Simulation summary

compound	symmetry	functional	non-SOC r2SCAN band gap [eV]
AlPSe	C2/m, #12	r2SCAN meta-GGA	0.83
SrMgSi2O6	C2/c, #15	r2SCAN meta-GGA	5.08
Rb6Ge2O7	P21/c, #14	r2SCAN meta-GGA	3.61
Ca4MgF10	I4/m, #87	r2SCAN meta-GGA	7.74
Na4PoS	I41/amd, #141	r2SCAN meta-GGA	2.13
CaZn(AsO4)F	C2/c, #15	r2SCAN meta-GGA	4.01
CsAuS3	C2/c, #15	r2SCAN meta-GGA	2.24
K2AgAsCl6	R-3, #148	r2SCAN meta-GGA	1.81